Calculated properties

We ran DFT (r2SCAN) on MgCr2S4 (Fd-3m) (at 600 K) and found that its phonon frequency below which 50% of the heat is carried for a grain size of 100 nm is 86 1/cm and its phonon frequency below which 90% of the heat is carried for a grain size of 100 nm is 224 1/cm.
We ran r2SCAN+rVV10 on calcium bismuthide (P-3m1) (T = 300 K) and found that its phonon frequency below which 50% of the heat is carried for a grain size of 100 nm is 37 1/cm and its phonon frequency below which 90% of the heat is carried for a grain size of 100 nm is 119 1/cm.
We ran r2SCAN+U on Cs$_3$MnO$_3$ (P-1) (T = 300 K) and found that its phonon frequency below which 50% of the heat is carried for a grain size of 100 nm is 39 1/cm and its phonon frequency below which 90% of the heat is carried for a grain size of 100 nm is 462 1/cm.
When NbSiO4 (I41/amd) (at 300 K) is calculated with DFT (r2SCAN), the phonon frequency below which 50% of the heat is carried for a grain size of 100 nm is 137 1/cm and the phonon frequency below which 90% of the heat is carried for a grain size of 100 nm is 286 1/cm.
We ran r2SCAN+U on MgNiO2 (P4/mmm) (at 300 K) and found that its phonon frequency below which 50% of the heat is carried for a grain size of 100 nm is 200 1/cm and its phonon frequency below which 90% of the heat is carried for a grain size of 100 nm is 396 1/cm.
We ran DFT (r2SCAN) on LaHfSbO$_6$ (P312) (T = 300 K) and found that its phonon frequency below which 50% of the heat is carried for a grain size of 100 nm is 69 1/cm and its phonon frequency below which 90% of the heat is carried for a grain size of 100 nm is 241 1/cm.
When Mg$_2$Cr$_3$VS$_8$ (R-3m) (T = 600 K) is calculated with DFT (r2SCAN), the phonon frequency below which 50% of the heat is carried for a grain size of 100 nm is 73 1/cm and the phonon frequency below which 90% of the heat is carried for a grain size of 100 nm is 218 1/cm.
When CaMnSnO4 (Imma) (at 300 K) is calculated with r2SCAN+U, the phonon frequency below which 50% of the heat is carried for a grain size of 100 nm is 75 1/cm and the phonon frequency below which 90% of the heat is carried for a grain size of 100 nm is 248 1/cm.
When SrInAlTe4 (P4/nbm) (at 300 K) is calculated with r2SCAN+rVV10, the phonon frequency below which 50% of the heat is carried for a grain size of 100 nm is 39 1/cm and the phonon frequency below which 90% of the heat is carried for a grain size of 100 nm is 87 1/cm.
We ran DFT (r2SCAN) on lithium nitride hydride (I4$_1$/a) (T = 300 K) and found that its phonon frequency below which 50% of the heat is carried for a grain size of 100 nm is 125 1/cm and its phonon frequency below which 90% of the heat is carried for a grain size of 100 nm is 314 1/cm.
We ran r2SCAN+U+rVV10 on Mg$_3$CoCl$_8$ (R-3m) (T = 300 K) and found that its phonon frequency below which 50% of the heat is carried for a grain size of 100 nm is 68 1/cm and its phonon frequency below which 90% of the heat is carried for a grain size of 100 nm is 162 1/cm.
We ran r2SCAN+U on Ag$_2$FeAlO$_4$ (P-3m1) (T = 600 K) and found that its phonon frequency below which 50% of the heat is carried for a grain size of 100 nm is 127 1/cm and its phonon frequency below which 90% of the heat is carried for a grain size of 100 nm is 346 1/cm.
We ran r2SCAN+rVV10 on Y$_2$MgTe$_4$ (C2/m) (T = 300 K) and found that its phonon frequency below which 50% of the heat is carried for a grain size of 100 nm is 47 1/cm and its phonon frequency below which 90% of the heat is carried for a grain size of 100 nm is 109 1/cm.
We ran DFT (r2SCAN) on delta′-niobium nitride (P6$_3$/mmc) (T = 600 K) and found that its phonon frequency below which 50% of the heat is carried for a grain size of 100 nm is 190 1/cm and its phonon frequency below which 90% of the heat is carried for a grain size of 100 nm is 259 1/cm.
When Ba$_3$MgSi$_2$ (Ibam) (T = 300 K) is calculated with DFT (r2SCAN), the phonon frequency below which 50% of the heat is carried for a grain size of 100 nm is 40 1/cm and the phonon frequency below which 90% of the heat is carried for a grain size of 100 nm is 87 1/cm.
When CaSn2N2 (R-3m) (at 600 K) is calculated with r2SCAN+rVV10, the phonon frequency below which 50% of the heat is carried for a grain size of 100 nm is 88 1/cm and the phonon frequency below which 90% of the heat is carried for a grain size of 100 nm is 241 1/cm.
When CaAlSiO4F (C2/c) (at 300 K) is calculated with DFT (r2SCAN), the phonon frequency below which 50% of the heat is carried for a grain size of 100 nm is 155 1/cm and the phonon frequency below which 90% of the heat is carried for a grain size of 100 nm is 428 1/cm.
When Ba$_2$LaMnSe$_5$ (Cmc2$_1$) (T = 300 K) is calculated with r2SCAN+rVV10, the phonon frequency below which 50% of the heat is carried for a grain size of 100 nm is 39 1/cm and the phonon frequency below which 90% of the heat is carried for a grain size of 100 nm is 84 1/cm.
When KYO2 (R-3m) (at 300 K) is calculated with DFT (r2SCAN), the phonon frequency below which 50% of the heat is carried for a grain size of 100 nm is 118 1/cm and the phonon frequency below which 90% of the heat is carried for a grain size of 100 nm is 249 1/cm.
When Ni$_2$CoTeO$_6$ (R3) (T = 300 K) is calculated with r2SCAN+U, the phonon frequency below which 50% of the heat is carried for a grain size of 100 nm is 94 1/cm and the phonon frequency below which 90% of the heat is carried for a grain size of 100 nm is 181 1/cm.
We ran r2SCAN+U on Co(SO$_4$)F (P-1) (T = 300 K) and found that its phonon frequency below which 50% of the heat is carried for a grain size of 100 nm is 81 1/cm and its phonon frequency below which 90% of the heat is carried for a grain size of 100 nm is 273 1/cm.
When Cu$_2$HgSiTe$_2$Se$_2$ (C2) (T = 300 K) is calculated with r2SCAN+rVV10, the phonon frequency below which 50% of the heat is carried for a grain size of 100 nm is 38 1/cm and the phonon frequency below which 90% of the heat is carried for a grain size of 100 nm is 97 1/cm.
When ordered CdTe$_{0.8}$Se$_{0.2}$ (P3m1) (T = 300 K) is calculated with r2SCAN+rVV10, the phonon frequency below which 50% of the heat is carried for a grain size of 100 nm is 32 1/cm and the phonon frequency below which 90% of the heat is carried for a grain size of 100 nm is 86 1/cm.
We ran DFT (r2SCAN) on tin(IV) fluoride (I4$_1$/a) (T = 300 K) and found that its phonon frequency below which 50% of the heat is carried for a grain size of 100 nm is 61 1/cm and its phonon frequency below which 90% of the heat is carried for a grain size of 100 nm is 206 1/cm.
We ran DFT (r2SCAN) on luzonite-type In$_{0.25}$Ga$_{0.75}$N (T = 300 K) and found that its phonon frequency below which 50% of the heat is carried for a grain size of 100 nm is 150 1/cm and its phonon frequency below which 90% of the heat is carried for a grain size of 100 nm is 236 1/cm.
We ran r2SCAN+rVV10 on Sr2MgAs2 (Cmc21) (at 600 K) and found that its phonon frequency below which 50% of the heat is carried for a grain size of 100 nm is 52 1/cm and its phonon frequency below which 90% of the heat is carried for a grain size of 100 nm is 114 1/cm.
When Ba$_2$OI$_2$ (Ibam) (T = 600 K) is calculated with r2SCAN+rVV10, the phonon frequency below which 50% of the heat is carried for a grain size of 100 nm is 35 1/cm and the phonon frequency below which 90% of the heat is carried for a grain size of 100 nm is 291 1/cm.
We ran DFT (r2SCAN) on CaCoN (P4$_2$/mmc) (T = 600 K) and found that its phonon frequency below which 50% of the heat is carried for a grain size of 100 nm is 154 1/cm and its phonon frequency below which 90% of the heat is carried for a grain size of 100 nm is 321 1/cm.
We ran DFT (r2SCAN) on CaLuO(BO$_3$) (Pnma) (T = 600 K) and found that its phonon frequency below which 50% of the heat is carried for a grain size of 100 nm is 71 1/cm and its phonon frequency below which 90% of the heat is carried for a grain size of 100 nm is 412 1/cm.
When Bi$_2$NiAlO$_6$ (R3) (T = 600 K) is calculated with r2SCAN+U, the phonon frequency below which 50% of the heat is carried for a grain size of 100 nm is 51 1/cm and the phonon frequency below which 90% of the heat is carried for a grain size of 100 nm is 223 1/cm.
When TmCrO3 (Pnma) (at 600 K) is calculated with r2SCAN+U, the phonon frequency below which 50% of the heat is carried for a grain size of 100 nm is 74 1/cm and the phonon frequency below which 90% of the heat is carried for a grain size of 100 nm is 315 1/cm.
We ran DFT (r2SCAN) on MgTiIrGa (F-43m) (T = 300 K) and found that its phonon frequency below which 50% of the heat is carried for a grain size of 100 nm is 81 1/cm and its phonon frequency below which 90% of the heat is carried for a grain size of 100 nm is 166 1/cm.